| compound | symmetry | system | functional | remark | result |
|---|---|---|---|---|---|
| bare GaN(10-10) | - | I atom (in H2ISi; bonded to Si, and to Ga of the surface) of reacted SiH2I2 (split into H2ISi (on Ga and N) and I (on Ga)), coverage 1.01 per nm² | r2SCAN+rVV10 | other products may be lower | iodine–silicon bond length 2.60 Å; I(adsorbate)-Ga(surface) bond distance 2.71 Å; z coordinate relative to the highest non-hydrogen atom of the slab without adsorbate 2.5 Å |
| one Au atom adsorbed on the Ru(0001) slab with an applied equibiaxial tensile strain of 3% | - | - | transition-state theory on PBEsol with r2SCAN+rVV10's prefactor | not checked against measurements | hopping rate per path in the easiest direction at 25 °C 7e+09 s⁻¹; hopping rate per path in the easiest direction at 100 °C 1.9e+10 s⁻¹ |
| amorphous SiO2 with 4.1 OH per nm² | - | Mg atom (bonded to 6 C, and to 2 O of the surface) of intact adsorbed MgCp2, coverage 0.69 per nm² | PBEsol ΔSCF on r2SCAN+rVV10 geometries | not checked against measurements; one small patch, and a learned potential made the glass; the surface is metastable, as it has a lower form; partly dissociated, with a bond stretched by over 18% | Mg 2p3/2 CLS relative to Mg with 10 C neighbors in gaseous Mg(C5H5)2 -0.48 eV |
| bare rutile GeO<sub>2</sub>(110) | - | ordered monolayer of the alcohol C18H38O (R-OH → RO* + H*, R = octadecyl, H* on a surface anion), molecular coverage 3.74 nm⁻², 2 per periodic cell | optB88-vdW on rev-vdW-DF2 geometries | not checked against measurements; sensitive to the slab's thickness; protons moved, so the layer isn't quite the equation's product | ΔE<sub>rxn</sub> per molecule (vs uncoated surface + gas, negative if favourable) -3.56 eV |
| amorphous SiO2 on amorphous InGaZnO4 (model 2) | - | Zn atom (bonded to 3 O at 1.94 to 2.01 Å and 1 N at 2.01 Å; bonded to the added N; 2.3 Å into the amorphous InGaZnO4 from the interface) at N on O's site with added H (charge +6; 0.2 Å into the amorphous InGaZnO4 from the interface) in a stack | PBEsol ΔSCF on HSE06 geometries | atoms' shifts narrowly missed their lab check; one small model of the interface; includes a wider rearrangement of the stack; an unsure alignment; a final state kept from drawing electrons into an empty level | Zn 2p XPS peak shift toward higher binding energy from the average position inside the amorphous InGaZnO<sub>4</sub> before the defect is introduced 1.68 eV; initial-state term of the Zn 2p XPS chemical shift, measured from the mean peak position within the amorphous InGaZnO<sub>4</sub> layer of the model without the defect 1.75 eV; final-state relaxation component of the zinc 2p photoemission shift from the average line inside the amorphous InGaZnO<sub>4</sub> before the defect is introduced -0.07 eV |
| reaction Rh(acac)(cod)* → Rh(cyclo[CH2CH2CHCHCH2CHCHCH])(acac)* + H* on Rh(211) precovered with 7.3 CO per nm² | - | 1.78 nm² cell, acac: acetylacetonate, cod: 1,5-cyclooctadiene | harmonic transition-state theory on rev-vdW-DF2 | this method missed its lab check on clean surfaces' barriers; any barrier to entering the layer is left out; may be too fast, as any rise to the separated fragments isn't counted | log₁₀ of the reaction probability per gas-surface collision at 300 °C, without blocking by the layer -1.0 |
| reaction Zr(Cp)* + H* → Zr* + CpH* on Al-terminated D023-ZrAl3(110) | - | - | RPBE//rev-vdW-DF2 | this method puts whole depositions too far uphill | ΔE<sub>rxn</sub> (species adsorbed separately) 2.21 eV |
| zinc-blende indium phosphide | F-43m | vacancy–C defect pair (VP–CP), charge +2, Cs symmetry, local vibrational mode: the highest of 3, mainly a stretch of In-C | RPBE at r2SCAN's lattice | - | harmonic vibrational frequency (64-site supercell, single k-point) 582 cm-1 |
| amorphous In-Ga oxide (In:Ga = 2:1) | - | In atom (bonded to 6 O; 3.61 Å from the defect) at an O vacancy (charge +2; the missing O was bonded to 4 In; nearest metals In at 1.8 Å, In at 2.3 Å, In at 2.5 Å, In at 2.8 Å and Ga at 3.5 Å) | r²SCAN | not checked against measurements; a learned potential made the glass; includes a lasting rearrangement of the glass; without the cell's charged background, about 0.2 eV higher per unit of positive charge; with the core hole its sign may differ | initial-state In 1s core-level shift (CLS) from the mean In binding energy in the defect-free film -0.28 eV; initial-state In 1s core-level binding energy shift relative to the same atom in the defect-free structure 0.06 eV |
| SiH<sub>4</sub>* → SiH<sub>3</sub>* + H* on Cp-precovered Mo(110) (2.3 Cp/nm²) | - | surface cell area 1.75 nm² | r2SCAN+rVV10//rev-vdW-DF2 | the same calculation in rev-vdW-DF2 missed its lab check on clean surfaces' barriers; an adsorbed state may be short-lived; it may split as it lands | activation energy (E<sub>a</sub>) relative to the adsorbed reactant state 0.01 eV |
| Mo_Si near the amorphous SiO<sub>2</sub>/MoS<sub>2</sub> monolayer heterointerface | - | at a depth of 5.3 Å in amorphous SiO<sub>2</sub> from interface 2, 4-fold coordinated by O | HSE06+D3(BJ) | one site in one model; this method missed its lab check | E(+1/0) − E<sub>v</sub>, 1L-MoS<sub>2</sub> 0.70 eV; depth of the (+1/0) trap level below the conduction band edge of monolayer MoS<sub>2</sub> 1.42 eV; thermodynamic charge-state transition energy (+1/0) measured from the valence band top of amorphous SiO<sub>2</sub> 3.44 eV; separation between the amorphous SiO<sub>2</sub> conduction-band edge and the +1/0 trap level, E<sub>C</sub> − E<sub>t</sub> 4.03 eV |
| TaN (tantalum nitride) | P-62m | ε structure, shear loading along [0001] on (01-10), remaining stress components relaxed to zero | r²SCAN | past the first instability in r2SCAN | shortest Ta–N bond length at peak stress among bonds present in the unstrained crystal 2.01 Å; max. Ta-N interatomic distance at max. stress (zero-strain neighbor list) 2.53 Å |
| activated complex in the gas-phase protolytic reaction between Ni(CH<sub>2</sub>CHCH<sub>2</sub>)<sub>2</sub> and CH<sub>3</sub>CH<sub>2</sub>OH that yields Ni(CH<sub>2</sub>CHCH<sub>2</sub>)(CH<sub>3</sub>CH<sub>2</sub>O) and CH<sub>3</sub>CHCH<sub>2</sub> | - | on the singlet potential energy surface | ωB97X-D3(BJ) | - | imaginary-mode wavenumber (magnitude) 1270 cm-1; Hirshfeld fragment charge (first reactant) 0.04 e |
| HfZrO<sub>4</sub> (HZO) | P-1 | Ti at an interstitial site (Ti<sub>i</sub>), ordered alloy | DD-RSH-CAM | - | distance between Ti and its nearest neighbor O in the -1 charge state 2.03 Å |
| Si<sub>4</sub>O<sub>5</sub>N<sub>2</sub> in non-crystalline form | - | reaction Si-O + H2 → Si-H + H-O of one molecule with one Si-O bond, a single typical 1.62 Å bond between the attacked Si (bound to 3 O, 1 N) and the leaving O (bound to 2 Si, bond angle 124°) | rev-vdW-DF2 on r2SCAN+rVV10 geometries | the same calculation in r2SCAN+rVV10 missed its lab check on reaction energies; a learned potential made the glass; the attacked bond doesn't fully break | Δ<sub>r</sub>E relative to the infinitely separated molecule and glass, negative if exoergic 1.87 eV |
| Ga<sub>2</sub>O<sub>3</sub>(010) (β phase, bare surface) | - | ligand transfer O* + BF3 → O-BF2* + F*, which hands F to a top Ga atom (originally bonded to 3 O), 1.37 nm² surface cell | transition-state theory on r2SCAN+rVV10 | not checked against measurements; the surface is metastable, as it has a lower form | log10 of the rate constant (s⁻¹) from the adsorbed state at 150 °C 10.8; log10 of the rate constant (s⁻¹) from the adsorbed state at 250 °C 11.3; log10 of the rate constant (s⁻¹) from the adsorbed state at 350 °C 11.6 |
| amorphous Ga-Zn oxide (Ga:Zn = 5:1) | - | O atom (neighbours Ga at 1.85 Å (which has 5 O), Ga at 1.90 Å (3 O), Zn at 1.97 Å (5 O); 3.24 Å from the defect) at an O vacancy (charge 0; the missing O was bonded to 3 Ga; nearest metals Ga at 1.5 Å, Ga at 1.7 Å, Ga at 2.9 Å, Ga at 3.0 Å and Zn at 3.5 Å) | LAK with a full core hole on r2SCAN geometries | such values missed their lab check; a learned potential made the glass | defect-induced shift of the same atom's O K-edge onset -0.34 eV; defect-induced shift of the same atom's O K-edge absorption centroid 0.14 eV |
| cubic diamond (carbon) | - | H–C defect pair (H<sub>i</sub>–C<sub>i</sub>), net magnetization 0 μB (q = +1), 1 μB (q = 0) | DD-r2SCAN | such values missed their lab check | vertical photoluminescence energy for electron capture at charge +1 4.37 eV; vertical photoionization energy for electron emission from charge state 0 4.60 eV; vertical emission energy for radiative hole capture at charge state 0 0.99 eV; vertical photoionization energy for hole emission from charge state +1 1.21 eV |
| reaction Cu(Me-amd)* + H* → Cu* + HMe-amd* on Al/Cu-terminated η2-CuAl(001) (axes b < c < a) | - | HMe-amd: N,N'-dimethylacetamidine, Me-amd: N,N'-dimethylacetamidinate | optB88-vdW//rev-vdW-DF2 | the same calculation in rev-vdW-DF2 missed its lab check; the saddle is only one stage's, and another may be higher; DFT didn't follow the whole path | activation energy E<sub>a</sub> (reference: reactants adsorbed separately) 1.46 eV |
| As<sub>2</sub>Se<sub>3</sub> in non-crystalline form | - | one CO2 molecule, at one cell's bottleneck, in a ring of 9 As and 8 Se atoms, centred 2.72 Å from the nearest atom of the undisturbed glass, closest contact O to As 2.80 Å | transition-state theory on r2SCAN+rVV10 | not checked against measurements; a learned potential made the glass; a lower path may be missing; uncertain by an order of magnitude or more; a real film may be far more permeable | base-10 logarithm of the gas permeability of that cell in mol/(m·s·Pa) at 25 °C in the dilute limit -29.3; base-10 logarithm of the gas permeability of that cell in mol/(m·s·Pa) at 200 °C in the dilute limit -24.3; base-10 logarithm of the gas permeability of that cell in mol/(m·s·Pa) at 400 °C in the dilute limit -21.6 |
| wurtzite aluminum nitride | - | Sb atom occupying a N lattice site (SbN), charge +3, spin 3/2, about C3v symmetry, nucleus: N with 4 Al at 1.82 to 1.91 Å, 3.42 Å from the atom with the most spin, mean of 3 alike | HSE | the ground state is unsure | ¹⁴N HFC principal value A<sub>ii</sub> (lowest in magnitude) 1.00 MHz; ¹⁴N principal hyperfine coupling constant (middle by magnitude) 1.02 MHz; ¹⁴N hyperfine A-tensor eigenvalue with the largest absolute value 3.94 MHz; core-polarization contribution to the ¹⁴N isotropic hyperfine coupling constant -0.87 MHz |
| hydroxylated In<sub>2</sub>O<sub>3</sub> (bixbyite) (111), 3.4 bridging OH/nm^2 | - | reaction O-GaEt2* + H2O → O-GaEt(OH)* + C2H6 (co-reactant's ligand exchange; following O-H* + GaEt3 → O-GaEt2* + C2H6; the grafted Ga is bonded to one O and one OH of the surface), 1.78 nm² surface cell | transition-state theory on rev-vdW-DF2//r2SCAN+rVV10 | r2SCAN+rVV10 missed its lab check on barriers; a higher saddle may lie on the way; the barrier may be largely the molecule's release from another site | log10 of the rate constant in s⁻¹ from the adsorbed state at 400 °C 4.8 |
| surface reaction SiH<sub>3</sub>N(CH<sub>3</sub>)<sub>2</sub>_ad → SiH<sub>2</sub>N(CH<sub>3</sub>)<sub>2</sub>_ad + H_ad on Si-terminated MoSi<sub>2</sub>(112) (tetragonal phase) in the presence of 5.6 coadsorbed I per nm² | - | surface cell area 1.24 nm² | harmonic transition-state theory on RPBE//rev-vdW-DF2 | the surface itself rearranges; the layer rearranges into a higher form than its reference, and a lower one may exist; the search may have missed a lower arrangement of the layer; any barrier to entering the layer is left out; may be too fast, as any rise to the separated fragments isn't counted | log₁₀ of the reaction probability per gas-surface collision at 300 °C, without blocking by the layer -26.8 |
| amorphous In-Zn oxide (In:Zn = 5:1) | - | In atom (bonded to 5 O; 3.60 Å from the defect) at interstitial H (charge -1; as a hydroxyl; nearest metals Zn at 2.3 Å, Zn at 2.6 Å, In at 2.7 Å, In at 2.7 Å and In at 3.0 Å) | LAK on r2SCAN geometries | such values missed their lab check, which had only other elements; a learned potential made the glass; it may ionize in a larger cell; metals trap two of the electrons, and in HSE06 such forms are almost never as stable as charge +1; includes a lasting rearrangement of the glass | ¹¹⁵In quadrupolar coupling constant C_Q 146 MHz |
| In-O bond breaking by HF<sub>2</sub>⁻(aq) in In<sub>2</sub>O<sub>3</sub> modeled as an InF<sub>2</sub>(H<sub>2</sub>O)-OIn(OH)<sub>2</sub>(H<sub>2</sub>O) cluster | - | alternative path (not the lowest found) with the incoming ligand adding to the metal first, 3 extra explicit waters, 1 M etchant | ωB97M-V/C-PCM//B3LYP-D4 | this method missed its lab check; the metal has fewer neighbors than in many solids, so may react far more easily than its film; the metal may hold too few waters; ωB97M-V's barriers on metals are below measured ones; forms with a further bridge, which can be much lower, were left out | overall free-energy barrier ΔG‡ (25 °C, largest climb from the reactants or any earlier minimum) 54.2 kJ/mol |
| (001)-oriented polar orthorhombic Hf<sub>0.5</sub>Zr<sub>0.5</sub>O<sub>2</sub> (space group Pca2_1) between short-circuited (111)-oriented iridium electrodes | - | monodomain ordered-alloy ferroelectric 8 cation layers thick, fcc Ir constrained to its in-plane lattice, abrupt interfaces, polarization with respect to Fm-3m fluorite | PBEsol with a finer k-mesh on r2SCAN+rVV10 geometries | the same calculation in r2SCAN+rVV10 missed its lab check; the electrode is strained by up to 6.7%; includes any change in the interface's bonding | ferroelectric modulation of the electron barrier height (polarisation away from minus towards the electrode) -0.44 eV |
| monoclinic zirconia | P2<sub>1</sub>/c | vacancy–Ti defect pair (VO–TiZr), charge -1, spin 1/2, on the O site with 3 Zr at a mean 2.09 Å, about C1 symmetry, nucleus: O with 2 Zr at 2.03 to 2.12 Å and 1 Ti at 2.04 Å, 2.04 Å from the atom with the most spin | HSE | - | ¹⁷O HFC principal value A<sub>ii</sub> (lowest in magnitude) 3.75 MHz; intermediate-magnitude principal value of the ¹⁷O hyperfine tensor 7.16 MHz; ¹⁷O A-tensor eigenvalue of largest magnitude 8.03 MHz; A<sub>iso</sub>^core(¹⁷O) -0.79 MHz |
| Ta at the coincidence-lattice interface between Ir(111) and Si-terminated 3C-SiC(111) | - | A = 0.77 nm² per solute, coincidence lattice of 4:3 surface meshes, azimuthal rotation 30°, SiC strained by 1.9% and 1.9% | RPBE | the same calculation in r2SCAN missed its lab check; an idealized interface, with no sites tried inside the SiC; the conductor would break within itself first | solute-induced change in the work of separation per solute atom in the Rice-Wang model, solute on the Ir side after fracture (negative = embrittling) -0.26 eV |
| the reaction Ir(MeCp)(chd)* → Ir(cyclo[CH2CHCHCHCHCH])(MeCp)* + H* on Ir(211) precovered with 7.7 CO per nm² | - | 1.82 nm² cell, chd: 1,3-cyclohexadiene | harmonic transition-state theory on r2SCAN+rVV10//rev-vdW-DF2 | the same calculation in rev-vdW-DF2 missed its lab check on clean surfaces' barriers; any barrier to entering the layer is left out; may be too fast, as any rise to the separated fragments isn't counted | log₁₀ of the reaction probability per gas-surface collision at 300 °C, without blocking by the layer 0.0 |
| hexagonal cadmium selenide | - | Te atom occupying a Se lattice site (TeSe) | r2SCAN+rVV10 with HSE06 band edges | - | single stable charge state of the dopant 0.00 e |
| reaction Al(C<sub>2</sub>H<sub>5</sub>)<sub>3</sub>* → Al(C<sub>2</sub>H<sub>5</sub>)<sub>2</sub>* + C<sub>2</sub>H<sub>5</sub>* on Al/Sc-terminated Al<sub>3</sub>Sc(111) precovered with 6.9 Br per nm² | - | surface cell area 1.16 nm² | rev-vdW-DF2 | this method missed its lab check on clean surfaces' barriers; it binds differently on the clean surface | E<sub>TS</sub>(covered) − E<sub>TS</sub>(clean), both relative to the gas phase 1.75 eV |
| alpha-Al2O3 | R-3c | Ga on Al's site next to Mg on Al's site, charge +1, spin 1, about C1 symmetry, nucleus: O with 4 Al at 1.87 to 2.01 Å, 2.5 Å from the atom with the most spin | r2SCAN on HSE06 geometries | in a test radical the isotropic part was over 25% off the all-electron value | ¹⁷O Fermi contact term -10.2 MHz; anisotropic part b of the ¹⁷O hyperfine interaction (A∥ = a<sub>iso</sub> + 2b) -11.7 MHz |